DFT results

Within r2SCAN+rVV10, the (11-1) face of monoclinic Rb<sub>5</sub>Ce<sub>2</sub>GdS<sub>8</sub> in C2/m (remark: perhaps lowered by a distortion) is found to have a surface energy of 0.6 J/m2. Within r2SCAN, the (21-1) surface of ZnTeO4 in P21/c is found to have a surface energy of 1.1 J/m2. Within r2SCAN, the (001) face of tetragonal V<sub>2</sub>Si<sub>3</sub>As in P4/nmm is found to have a surface energy of 0.4 J/m2. The (10-2) face of monoclinic Ni<sub>5</sub>Si<sub>4</sub> in P2<sub>1</sub>/m (nonmagnetic calculation) was studied in r2SCAN, where its surface energy equals 2.1 J/m2.